compound, space group, system, method, remark, formation enthalpy [eV]
trigonal Ga3PAsSb, "P3m1, No. 156", "Cu_i^× defect, 24-atom supercell, referenced to the pure elements", PBE+D3, doubtful: it includes the strain energy of another functional's geometry, 1.76
rhombohedral SiGe7, "R3m, No. 160", "V_Ge^× defect (site 3 of 3), +1.6% biaxial (111) strain, 32-atom supercell, Si-rich conditions", DFT-PBEsol, -, 3.03
tetragonal CaCo2P2, "I4/mmm, No. 139", "P_Co^× defect, 25-atom supercell, referenced to the pure elements", DFT-r2SCAN, -, 3.29
monoclinic Sc2InGaO6, "Cm, No. 8", "Ga_Sc^× defect (site 2 of 2), 30-atom supercell, referenced to the pure elements", DFT-r2SCAN, -, 4.45
orthorhombic Sn3GeO8, "Cmmm, No. 65", "V_O^× defect (site 2 of 3), 24-atom supercell, referenced to the pure elements", DFT-PBEsol, -, 3.99
rhombohedral TiTaCN, "R3m, No. 160", "N_C^× defect, 28-atom supercell, referenced to the pure elements", RPBE, doubtful: it includes the strain energy of another functional's geometry, -0.66
trigonal NbWMo2S8, "P3m1, No. 156", "V_Mo^× defect (site 1 of 2), 36-atom supercell, referenced to the pure elements", DFT (LDA), doubtful: it includes the strain energy of another functional's geometry, 7.05
monoclinic Al3PAsSb, "Cm, No. 8", "O_i^× defect, 36-atom supercell, referenced to the pure elements", DFT-PBE, doubtful: it includes the strain energy of another functional's geometry, -2.07
NbTi3O8, P2/m, "neutral O vacancy (site 1 of 4), 24-atom cell, from the pure elements", SevenNet-0 (machine-learned potential), -, 4.89
hexagonal MoN, "P63/mmc, No. 194", "V_Mo^× defect (site 2 of 2), 32-atom host supercell, Mo-rich regime", DFT (LDA), doubtful: it includes the strain energy of another functional's geometry, 0.91
monoclinic LiH2N, "C2, No. 5", "V_Li^× defect (4-fold site), 32-atom supercell, referenced to the pure elements", revPBE, -, 3.41
monoclinic AuSn4, "C2/c, No. 15", "N_i^× defect, 30-atom supercell, referenced to the pure elements", r²SCAN+SOC, doubtful: it includes the strain energy of another functional's geometry, 1.09